Calculated properties

Crystal & Symmetry & Case & Method & Longest distance from Sn to its first shell of neighbours [Å] & Mean transverse strain [%] \\
\hline
Si$_{5}$Sn & Imm2, No. 44 & uniaxial [001] strain of -3% & DFT-PBEsol & 2.580 & 0.926 \\